First-principles data

HSE06 run on Hf₃C₂F (P3̄m1), with the lattice vectors of Hf₃C₂N finished: density of electronic states g(E) within roughly 0.2 eV on either side of the Fermi level = 0.215 states/eV per atom
HSE06 run on CuTa2Sb3 (P-4m2) finished: density of electronic states g(E) within roughly 0.2 eV on either side of the Fermi level = 0.454 states/eV per atom, isotropic shear modulus μ (Hill approximation) = 77.52 GPa, Young's modulus (Voigt–Reuss–Hill average) = 196.2 GPa, elastic stiffness coefficient c11 = 191.0 GPa, elastic stiffness coefficient c12 = 116.0 GPa, elastic stiffness coefficient c13 = 95.16 GPa
r2SCAN+rVV10+SOC run on Pb2TiNbO6 (P4/mmm), +2% biaxial strain in the (001) plane finished: density of electronic states g(E) within roughly 0.2 eV on either side of the Fermi level = 0.303 states/eV per atom, strain-induced change in total energy = 11.28 meV/atom, average in-plane normal stress (+ tensile, − compressive) = 6.768 GPa
LAK run on Al₂NiRuTi₂ (P6̄m2) finished: density of electronic states g(E) within roughly 0.2 eV on either side of the Fermi level = 0.669 states/eV per atom
PBEsol run on GaAg₂Sc (P4/mmm), with the lattice vectors of ScPd₂Ga finished: density of electronic states g(E) within roughly 0.2 eV on either side of the Fermi level = 0.419 states/eV per atom, average vF = 5.547 10⁵ m/s, direction-averaged Drude plasma frequency = 5.258 eV, basal-plane Drude plasma energy ħω_p = 5.682 eV, intraband plasma energy for polarisation parallel to the c axis = 4.285 eV, ρ0λ averaged over transport directions = 12.19 10⁻¹⁶ Ω m²
OFR2 run on TiWTa₂ (Fm3̄m), with the lattice vectors of Ta₂WRu finished: density of electronic states g(E) within roughly 0.2 eV on either side of the Fermi level = 1.371 states/eV per atom
PBEsol run on La3AlO (Pm-3m), +2.25% shear strain between [110] and [001] finished: density of electronic states g(E) within roughly 0.2 eV on either side of the Fermi level = 0.627 states/eV per atom, strain-induced change in total energy = 1.220 meV/atom, shear stress τ = 0.755 GPa
PBEsol run on Sr2IrCd (Cm), +2.25% biaxial strain in the (001) plane, other dimensions held finished: density of electronic states g(E) within roughly 0.2 eV on either side of the Fermi level = 0.702 states/eV per atom, average vF = 3.963 10⁵ m/s, strain-induced change in total energy = 12.47 meV/atom, average in-plane normal stress (+ tensile, − compressive) = 2.425 GPa